DFT results

When tetragonal V₄Ni₅ intermetallic in I4/mmm is calculated with DFT (r2SCAN), the vanadium electric field gradient (V_zz) is 0.92 ×10²¹ V/m², the electric field gradient asymmetry η at the vanadium nucleus is 0.44, the absolute value of the nuclear quadrupole coupling constant of vanadium is 1.16 MHz and the highest V NQR frequency is 0.243 MHz.
When Ba2Pd3AuGa4 in P-4m2 is calculated with DFT (r2SCAN), the barium electric field gradient (V_zz) is 1.15 ×10²¹ V/m², the electric field gradient asymmetry η at the barium nucleus is 0.74, the absolute value of the nuclear quadrupole coupling constant of barium is 6.58 MHz and the highest Ba NQR frequency is 3.57 MHz.
When CeTh2O6 in P-3m1 is calculated with DFT (r2SCAN), the cerium electric field gradient (V_zz) is -2.43 ×10²¹ V/m², the electric field gradient asymmetry η at the cerium nucleus is 0.00, the thorium electric field gradient (V_zz) is 1.78 ×10²¹ V/m², the electric field gradient asymmetry η at the thorium nucleus is 0.00, the absolute value of the nuclear quadrupole coupling constant of thorium is 134 MHz and the highest Th NQR frequency is 40.1 MHz.
When trigonal CeO₆SbV in P3̄1c is calculated with r²SCAN+U, the vanadium electric field gradient (V_zz) is 8.65 ×10²¹ V/m², the electric field gradient asymmetry η at the vanadium nucleus is 0.00, the absolute value of the nuclear quadrupole coupling constant of vanadium is 10.9 MHz, the highest V NQR frequency is 2.33 MHz, the antimony electric field gradient (V_zz) is 3.31 ×10²¹ V/m² and the electric field gradient asymmetry η at the antimony nucleus is 0.00.